Computed values

r²SCAN+rVV10 gives hexagonal CaBaAsH in P63mc, no. 186 a VB1–VB2 splitting of 0.02 eV.

r2SCAN gives rhombohedral HfSrS3 in R3c, no. 161 a VB1–VB2 splitting of 0.22 eV.

r²SCAN+rVV10 gives monoclinic C17H10BrNO4 in P21, no. 4 a VB1–VB2 splitting of 0.00 eV.

r2SCAN predicts that cubic Be3Cd4Si3O12Te in P-43n, no. 218 has a VB1–VB2 splitting of 0.00 eV.

r²SCAN+rVV10 gives RbCaCdBr5 in C2/c a VB1–VB2 splitting of 0.01 eV.

r²SCAN+rVV10 gives RbBaAs in Pnma a VB1–VB2 splitting of 0.00 eV.

r²SCAN+rVV10 predicts that C9H12O4 in P1 has a VB1–VB2 splitting of 0.02 eV.

r2SCAN gives cubic LaRa2SbO6 in Fm-3m, no. 225 a VB1–VB2 splitting of 0.00 eV.

r²SCAN+rVV10 predicts that Tl2BaSnSe4 in I-42m has a VB1–VB2 splitting of 1.07 eV.

r2SCAN gives orthorhombic SnMgCs2 in Cmcm, no. 63 a VB1–VB2 splitting of 0.13 eV.

r2SCAN gives tetragonal PaK2SbO6 in P4/mmm, no. 123 a VB1–VB2 splitting of 0.00 eV.

r2SCAN predicts that monoclinic TaCuBi2O6 in P21/c, no. 14 has a VB1–VB2 splitting of 0.00 eV.

r²SCAN+rVV10 gives C8H8Br4 in P21/c a VB1–VB2 splitting of 0.05 eV.

r²SCAN+rVV10 predicts that monoclinic AlAsS3 in C2/m, no. 12 has a VB1–VB2 splitting of 0.02 eV.

r²SCAN+rVV10 predicts that triclinic C7H15N3O6 in P1, no. 1 has a VB1–VB2 splitting of 0.11 eV.

r2SCAN predicts that orthorhombic ZnK2Si2O6 in C2221, no. 20 has a VB1–VB2 splitting of 0.00 eV.

r2SCAN predicts that monoclinic TmK3F6 in P21/c, no. 14 has a VB1–VB2 splitting of 0.00 eV.

r²SCAN+rVV10 predicts that tetragonal SiSe2 in I-42d, no. 122 has a VB1–VB2 splitting of 0.32 eV.

r2SCAN gives Cd2ScSbO6 in R3 a VB1–VB2 splitting of 0.00 eV.

r2SCAN gives cubic SnZn3K4F12 in Im-3m, no. 229 a VB1–VB2 splitting of 2.22 eV.

r²SCAN+rVV10 gives Ca4BiTe2I in I4/mmm a VB1–VB2 splitting of 0.10 eV.

r²SCAN+rVV10 predicts that monoclinic C7H11CuI2N2 in C2/m, no. 12 has a VB1–VB2 splitting of 0.06 eV.

r2SCAN gives BiMgAtO6 in P312 a VB1–VB2 splitting of 1.08 eV.

r2SCAN predicts that Mg5SeS4 in I4/mmm has a VB1–VB2 splitting of 0.00 eV.

r2SCAN predicts that rhombohedral La6O8Se in R-3, no. 148 has a VB1–VB2 splitting of 0.06 eV.

r2SCAN gives BaSr2O3 in P-3m1 a VB1–VB2 splitting of 0.00 eV.

r²SCAN+rVV10 predicts that rhombohedral ordered Sn0.5Ge0.5Te in R-3m, no. 166 has a VB1–VB2 splitting of 1.76 eV.

r²SCAN+rVV10 gives monoclinic AgBaAsS3 in C2/m, no. 12 a VB1–VB2 splitting of 0.14 eV.

r²SCAN+rVV10 gives rhombohedral TmPm3S6 in R-3, no. 148 a VB1–VB2 splitting of 0.00 eV.

r2SCAN predicts that trigonal OsLaNaO6 in P312, no. 149 has a VB1–VB2 splitting of 0.03 eV.

r²SCAN+rVV10 predicts that C8H12HgN2S2 in C2/c has a VB1–VB2 splitting of 0.16 eV.

r2SCAN gives scheelite-type VHoO4 a VB1–VB2 splitting of 0.00 eV.